Calculated properties

r²SCAN+rVV10 run on As adatom defect in free-standing monolayer WS2 (2H phase) (remark: not checked against measurements) finished: binding energy of the free neutral atom to the sheet (positive if bound) = 0.29 eV